Simulation summary

With TPSS, we obtain for WIr3O8 in Immm a density of states within about 0.4 eV of the Fermi level of 0.448 states/eV per atom.
With DFT-r2SCAN, we obtain for a neutral Au-site vacancy in orthorhombic NaLiAu2Ge2 in #44 (supercell size: 24 atoms) a density of states within about 0.4 eV of the Fermi level of 0.262 states/eV per atom.
Calculations on a C-on-N substitution in tetragonal ZrN in #139 (-0.75% equibiaxial strain parallel to (001), C doping level 12.5%) with DFT-PBE yield a density of states within about 0.4 eV of the Fermi level of 0.312 states/eV per atom.
Calculations on inverse Heusler Mn2RuSi in F-43m with DFT-PBE (remark: doubtful) yield a density of states within about 0.4 eV of the Fermi level of 0.461 states/eV per atom and a largest spin moment on one atom of 2.503 μB.
With WC, we obtain for a neutral Ba-site vacancy in cubic Ba2MgReO6 in #225 (supercell size: 30 atoms) (remark: doubtful) a density of states within about 0.4 eV of the Fermi level of 0.185 states/eV per atom.
With DFT-PBEsol, we obtain for a Nb-on-Hf substitution in C15 HfMo2 (1/8 substitution) a density of states within about 0.4 eV of the Fermi level of 0.581 states/eV per atom.
Calculations on monoclinic Fe6Ni2As3P in #6 with DFT-PBEsol yield a density of states within about 0.4 eV of the Fermi level of 0.862 states/eV per atom, a spin polarisation near the Fermi level of -45.80 %, a largest spin moment on one atom of 1.805 μB and an energy of mixing from Fe3NiP2 and Fe3NiAs2 in the Pmn21 structure of 2.776 meV/atom.
With DFT-PBEsol, we obtain for orthorhombic PbSiGe2 in #25 a density of states within about 0.4 eV of the Fermi level of 0.109 states/eV per atom.